DFT results

ZrV3 (space group Fm-3m) by PBEsol (remark: doubtful: it includes the strain energy of another functional's geometry) -> mixing energy relative to V and Zr in the Im-3m structure 174.5 meV/atom